When a Ga atom (neighbours O at 1.82, 1.83 and 1.86 Å; nearest metal Zn at 3.18 Å; 1.84 Å from the defect) at an O vacancy (charge +1; the missing O was bonded to 2 Ga and 1 Zn; nearest metals Ga at 1.8 Å, Ga at 2.0 Å, Zn at 2.5 Å, Zn at 3.1 Å and In at 3.3 Å) in amorphous InGaZnO4 (cooled at 270 K/ps) is calculated with r2SCAN (remark: a learned potential made the glass; this form is never the stable one in HSE06), the net s spin on the atom (in its PAW sphere) is 0.043 electrons, the net p spin on the atom (in its PAW sphere) is 0.061 electrons and the net d spin on the atom (in its PAW sphere) is 0.007 electrons.